Simulation summary

Formula & System & Theory & Remark & Shortest Ru-Ti distance from the solute [Å] & Shortest Ru-Mo distance from the solute [Å] & Hirshfeld magnetic moment of the Ru solute [μB] & Voronoi volume of the Ru solute [Å³] \\
\hline
Ru at the coincidence interface of Mo(110) with Ti(0001) & most stable site, one solute atom per 1.05 nm², matched at 15:14 surface cells, rotated by 0.4°, Ti strained by 1.4% and -0.6% & r2SCAN & an idealized interface, with no sites tried inside the Ti; the partner has distorted & 2.47 & 2.70 & 0.01 & 14.8 \\